Simulation summary

## β-Si3N4(0001) functionalized with NH2 at 6.0/nm² and NH at 6.0/nm², band of the C-H stretch of CH2 bonded to two C (the higher in wavenumber of 2 such; one mode per cell) at the reacting site after the step Ru(chd)(CO)3 → Ru(chd)(CO)2* + CO (chd = 1,3-cyclohexadiene), 1.5 nm² cell
r2SCAN+rVV10 results
remark: not checked against measurements; the product may have lower forms
infrared intensity I⊥ (per cell, field perpendicular to the surface plane): 9.3 km/mol

## Ru in P63/mmc, in shear on (10-11) along [-12-10], other stresses relaxed
DFT (r2SCAN) results
remark: past the first instability in r2SCAN
minimum eigenvalue of the acoustic tensor at 14% shear strain: 88.8 GPa
minimum eigenvalue of the acoustic tensor at 17.5% shear strain: 36.2 GPa

## BH3 adsorbed on N(CH3)2-precovered Mo(321) with 3.6 N(CH3)2 per nm², 1.11 nm² cell
rev-vdW-DF2 results
remark: this method missed its lab check on clean surfaces
adsorption energy E_ads (negative = bound): -2.67 eV
E_ads − E_ads(clean surface), positive if weaker: 0.21 eV

## amorphous InZnO_x (In/Zn = 1/3), Zn atom (neighbours O at 1.97, 2.00 and 2.09 Å; H at 1.67 Å; nearest metal Zn at 2.88 Å; 1.67 Å from the defect) at an O vacancy with one H 2.2 Å away (charge -1; as H on metal; the missing O was bonded to 1 In and 3 Zn; the metals nearest to the vacant site are Zn at 1.6 Å, In at 1.9 Å, Zn at 2.1 Å, Zn at 2.2 Å and Zn at 3.2 Å)
r2SCAN ΔSCF results
remark: not checked against measurements; a learned potential made the glass; the structure isn't a minimum in HSE06; it may ionize in a larger cell; metals trap two of the electrons, and in HSE06 such forms are almost never as stable as charge +1; without the cell's charged background, about 0.2 eV higher per unit of positive charge
Zn 2p chemical shift in binding energy, referenced to the average of all Zn sites in the defect-free film: 0.21 eV

## H-Ge(110) surface with each top Ge atom singly terminated, etch step (*Ge)(*GeH)2GeCl + Cl2(g) → (*Ge)(*GeH)GeCl2 + *GeHCl (Cl2 breaking the Ge-Ge chain bond), 1.36 nm² cell
r2SCAN+rVV10 results
remark: not checked against measurements
reaction energy ΔE at the best site identified (product minus isolated reactants): -1.23 eV

## adsorbed Al(C2H5)Cl2 splitting into adsorbed AlCl2 and C2H5 on θ-CuAl2(101) (Al/Cu-terminated)
rev-vdW-DF2 results
r(Al···C) of the scissile bond in the transition structure: 2.20 angstrom
magnitude of the TS imaginary frequency with the slab atoms held fixed: 358 cm^-1
q_ads(TS), net Bader charge: -0.37 e
zero-point energy correction to the forward activation energy: -0.04 eV

## polar orthorhombic (Pca21) ZrO2, (011) film at -2% biaxial strain, uniform polarization reversal with the polar and spacer layers swapping roles
r2SCAN+rVV10 results
remark: not checked against measurements
activation barrier for ferroelectric switching: 35.7 meV per formula unit
Psp (half the switching charge along c): 57.9 μC cm⁻²
spontaneous polarization along the film normal: 41.7 μC cm⁻²

## amorphous SiO_x (x = 1.75) in a supercell of composition Si40O70, reaction Si-Si + H2 → Si-H + H-Si of one molecule with one Si-Si bond, lowest found in a search over such bonds
r2SCAN+rVV10 results
remark: barely checked against measurements; the glass is a bond-switching model; probably about 0.2 eV too low, to judge by coupled cluster on molecules
energy of the transition state with respect to the separated reactants (free molecule and glass): 2.26 eV

## one Sr atom on suspended single-layer h-BN with a 21.8° tilt GB made of 5-7 rings, N-N bonded, at the transition state for passing through
r2SCAN+rVV10 results
height relative to the layer mid-plane (negative below): -0.14 angstrom
electrons lost by Sr according to Bader charge analysis: 1.52 e
Hirshfeld magnetic moment of Sr: 0.00 μ_B
total magnetic moment: 0.0 μ_B
shortest Sr-N distance: 2.20 angstrom
shortest Sr-B distance: 2.54 angstrom

## H_i defect in amorphous In-Si oxide, cation ratio In:Si = 5:1, charge +1, as a hydroxyl whose O is bonded to In at 2.12 Å, In at 2.19 Å, In at 2.30 Å, with the next O 1.99 Å from H
DFT (r2SCAN) results
remark: a learned potential made the glass; this method's wavenumbers just missed their lab check
O-H stretching mode frequency (harmonic): 3506 cm^-1
O–H bond distance: 0.978 angstrom
net charge on H by Bader partitioning: 0.62 e

## ordered Ga0.25Al0.75P in P-43m, point defect As_Al, an ordered alloy
r2SCAN with HSE06 band edges results
ZPL energy for electron capture by the +2 charge state: 1.41 eV
lattice relaxation energy for electron capture by the +2 charge state: 0.22 eV
avg. phonon energy (e⁻ capture at q = +2): 40 meV
S (Huang–Rhys, lower bound) for e⁻ capture at q = +2: 5.6
classical NMP barrier (e⁻ capture, initial charge state +2): 1.57 eV
emission linewidth at 300 K for electron capture by the +2 charge state: 0.28 eV

## diamond cubic Si in Fd-3m, Rh on Si's site, charge -1, no free-carrier scattering, 1e20 defects/cm³
r2SCAN + T-matrix and Boltzmann transport results
remark: this method missed its lab check on dopants that give free carriers; rough, as its electronic state depends on the k-points; its structure depends on the supercell's size
mean phonon-defect scattering rate at 1 THz (force-constant perturbation only): 2.6 ns⁻¹
mean phonon-defect scattering rate at 1.5 THz (force-constant perturbation only): 27 ns⁻¹
mean phonon-defect scattering rate at 2 THz (force-constant perturbation only): 330 ns⁻¹
mean phonon-defect scattering rate at 3 THz (force-constant perturbation only): 120 ns⁻¹
mean phonon-defect scattering rate at 4 THz (force-constant perturbation only): 100 ns⁻¹
mean phonon-defect scattering rate at 6 THz (force-constant perturbation only): 87 ns⁻¹

## wurtzite AlN, (Be_Al + Zr_Al) complex, charge +1, spin 1/2, about C1 symmetry, nucleus: N with 4 Al at 1.89 to 1.90 Å, 2.88 Å from the atom with the most spin
r2SCAN on HSE06 geometries results
remark: in a test radical the isotropic part was over 25% off the all-electron value
¹⁴N Fermi contact hyperfine constant: 4.78 MHz
¹⁴N anisotropic hyperfine constant b (A∥ = a + 2b): 2.98 MHz

## amorphous InGaO_x (In/Ga = 1/1), O atom (bonded to 3 In and 1 Ga; to 2 In and 1 Ga without the defect; 3.79 Å from the defect) at an O vacancy (charge 0; the missing O was bonded to 3 In and 1 Ga; nearest metals In at 1.6 Å, In at 2.0 Å, Ga at 2.4 Å, In at 2.4 Å and In at 3.7 Å)
DFT (r2SCAN) results
remark: such values missed their lab check; a learned potential made the glass
¹⁷O QCC (C_Q): -2.73 MHz
electric field gradient asymmetry parameter: 0.46

## TiN(100) (clean surface), Cl atom (bonded to Si, and to Ti of the surface; one of 2 alike) of intact adsorbed SiCl2, coverage 0.86 per nm²
RPBE ΔSCF on r2SCAN+rVV10 geometries results
remark: not checked against measurements
ΔBE(Cl 2p3/2) vs. Cl bonded to Si in SiCl2(g) (adsorbate-free surface work function Φ added): -3.55 eV

## complex of one oxygen vacancy and 2 fluorine atoms near the a-La2O3/a-SiO2 interface, 1.8 Å into the amorphous La2O3 from interface 1
TASK results
remark: one site in one model; shallow levels aren't counted; includes a wider rearrangement of the stack
energetically favored charge state with the Fermi level at the top of the valence band of amorphous La2O3: 2 e
q at EF = E_CBM of amorphous La2O3: 0.00 e

## amorphous InGaO_x (In/Ga = 1/5), O atom (bonded to 3 Ga at 1.87 to 1.91 Å), defect-free, quenched sample 7
HSE06 on r2SCAN geometries results
remark: such values missed their lab check; a learned potential made the glass
¹⁷O QCC (C_Q): 5.27 MHz

## gas-phase silylation MoCp2Cl2 + SiH4 → Mo(SiH3)CpCl2 + CpH
ωB97X-D3(BJ) results
length of the newly formed Mo–Si bond in the first product: 2.50 angstrom
Mo-Si Mayer BO (bond formed, product 1): 0.93
Hirshfeld atomic charge of molybdenum in product 1: 0.44 e
distance between the newly bonded H and C atoms in the second product: 1.11 angstrom
Mayer bond order of the second product's new hydrogen–carbon bond: 0.92

## a-InGaZnO (In:Ga:Zn = 4:1:1), O atom (of a hydroxyl; neighbours Ga at 1.92 Å (which has 5 O), In at 2.08 Å (5 O); H at 0.980 Å; 0.98 Å from the defect) at interstitial H (charge +1; as a hydroxyl; nearest metals Zn at 2.3 Å, Ga at 2.5 Å, In at 2.6 Å, In at 3.4 Å and In at 3.4 Å), 1 eV broadening, energy scale calibrated to ZnO's measured peak
r2SCAN with half a core hole results
remark: not checked against measurements; a learned potential made the glass; includes a lasting rearrangement of the glass
X-ray absorption cross-section σ at O K-edge peak 1 of 2: 0.78 Mb
oxygen K-edge photoabsorption cross section at peak 2 of 2: 1.15 Mb

## reaction Co(Me-amd)2(g) + 4 SiH3Cl(g) → CoSi2(s) + 2 CH3CHNCH3(g) + 2 SiCl2(g) + 2 HCN(g) + 7 H2(g), Me-amd: N,N'-dimethylacetamidinate
ωB97M-V with measured sublimation enthalpies and rev-vdW-DF2's formation energy of the solid results
remark: this method missed its lab check
enthalpy of reaction at 298 K: 3.09 eV

## gaseous ZrCl2(NH2), name: amidodichlorozirconium
G0W0@ωB97X-D3(BJ)//ωB97X-D3(BJ) results
remark: not checked against measurements
IE of occupied level 7, numbered from the top with degenerate levels merged: 13.9 eV
IE of occupied level 8, numbered from the top with degenerate levels merged: 16.9 eV
IE of occupied level 9, numbered from the top with degenerate levels merged: 24.3 eV
IE of occupied level 10, numbered from the top with degenerate levels merged: 26.4 eV
IE of occupied level 11, numbered from the top with degenerate levels merged: 37.3 eV
IE of occupied level 12, numbered from the top with degenerate levels merged: 37.9 eV

## a Ga dangling bond (backed by three N) with added H near the interface of Si3N4 on the polar faces of GaN, 0.6 Å into the GaN from interface 1, the Ga face, (0001), of GaN against Si3N4
DFT (r2SCAN) results
remark: one site in one model; this method missed its lab check
Ga–H interatomic distance, q = 0: 1.613 angstrom
gallium–hydrogen harmonic stretching wavenumber, charge state 0: 1653 cm^-1
fundamental Ga-H stretch frequency (anharmonic), charge state 0: 1593 cm^-1
harmonic ν̃(Ga–D) for defect charge 0: 1178 cm^-1
ν_anh(Ga-D), charge 0: 1146 cm^-1

## [Ce(H2O)8]³⁺(aq) + NO3⁻(aq) ⇌ [Ce(NO3)(H2O)7]²⁺(aq) + H2O, ligand, in any protonation state: nitrate
ωB97M-V/SMD//B3LYP-D4 with 12 explicit outer waters results
remark: this method missed its lab check; the method's mean absolute error on like measurements is 2.5 log units
binding constant expressed as log10 K at 25 °C: 4.7
standard-state reaction Gibbs free energy (25 °C): -26.6 kJ mol⁻¹

## adsorbate-free Al(111) surface, ordered monolayer of the thiol C18H38S (R-SH → RS* + ½ H2, R = octadecyl), 4.15 molecules per nm², 2 per cell
BEEF-vdW on rev-vdW-DF2 geometries results
remark: not checked against measurements; a thicker slab binds a little more weakly
energy of reaction per attached molecule starting from the unfunctionalised substrate and the gas (negative if downhill): -2.17 eV

## bixbyite In2O3 in Ia-3, (Al_In + Mg_In) complex, charge 0, spin 1/2, on the In site with 6 O at a mean 2.18 Å and the In site with 6 O at a mean 2.19 Å, about C1 symmetry, nucleus: In with 6 O at 2.13 to 2.35 Å, 2.35 Å from the atom with the most spin
r2SCAN on HSE06 geometries results
remark: a lower, rearranged state exists; the isotropic part lacks core polarization
Fermi contact hyperfine parameter a of ¹¹⁵In: -39.8 MHz
¹¹⁵In anisotropic HF coupling A_aniso (A∥ = A_iso + 2A_aniso): -2.09 MHz

## β2(2×4) reconstruction of otherwise bare GaAs(001), reaction SH* → S* + H* (decomposition of an adsorbed fragment; the group's H moves to a surface As atom that is three or more bonds from its site, and its S atom bonds to a surface Ga atom that is two bonds from its site) at a threefold atom at the trench's edge and the dimer atom that it bears (Ga-SH and As-H), 2.55 nm² cell
RPBE//r2SCAN+rVV10 results
remark: r2SCAN+rVV10 missed its lab check on barriers
barrier height: 0.91 eV
reverse activation barrier Ea(rev): 0.15 eV

## bare Ag(111), ordered monolayer of the carboxylic acid C8H8O2 (R-COOH → RCOO* + ½ H2, R = benzyl), 3.97 molecules per nm², 2 per cell
BEEF-vdW on rev-vdW-DF2 geometries results
remark: this kind of calculation missed its lab check; such changes were mostly too negative
work function shift relative to the uncoated surface: 0.10 eV

## gaseous Sb(NEtMe)(OH), name: (ethylmethylamido)(hydroxo)antimony
ωB97M-V//ωB97X-D3(BJ) results
remark: not checked against measurements
EA_ad: 1.14 eV

## PtAl2 in Fm-3m, isolated [110] nanowire with a diameter of 0.76 nm, made, 11 atoms per repeat, as Al7Pt4, 300 K, current along the wire
PBEsol + non-self-consistent spin-orbit coupling on rescaled r2SCAN geometries results
remark: not checked against measurements; run without spin, though it may be magnetic
Sharvin conductance: 3.07 G₀
Sharvin conductance per unit cross section GSh/A: 0.529 ×10¹⁵ S/m²
ratio of ballistic conductance per cross-sectional area to that of the bulk: 0.617
σ/σ_bulk in the constant relaxation time approximation with τ = τ_bulk: 0.291

## m-HfO2, (Mg_Hf + Sn_Hf) complex, charge -1, spin 1/2, about C1 symmetry, nucleus: Mg with 6 O at 2.01 to 2.25 Å, part of the defect, 2.17 Å from the atom with the most spin
r2SCAN on HSE06 geometries results
remark: this charge is never the stable one
magnesium-25 quadrupole coupling constant eQV_zz/h: 4.58 MHz
local spin population from Voronoi analysis: -0.004 electrons

## N at an O vacancy near the interface of a HfO2/SiO2 stack on Si(001), 0.1 Å into the amorphous SiO2 from interface 1, the upper (001) face of Si against SiO2
hybrid DFT (HSE06) results
remark: one site in one model; this method missed its lab check
isotropic Si-29 hyperfine coupling constant of the atom with the largest spin density, charge state 0: -427.2 MHz

## α-cristobalite SiO2(101) with 4.9 single silanols per nm², gain peak (mostly the O-H stretch of OH bonded to Hf) in the infrared difference spectrum (after less before, reacting groups only, field normal to the surface, 20 cm-1 line width) of the step Hf-O-H* + AlMe3 → Hf-O-AlMe2* + CH4 (earlier: HfCl4 binds at O-H and loses Cl as HCl, then H2O replaces the grafted group's Cl with OH, releasing HCl (three times)), 1.6 nm² cell
r2SCAN+rVV10 results
remark: such values missed their lab check in r2SCAN+rVV10; the product may have lower forms
ω_harm: 3863 cm^-1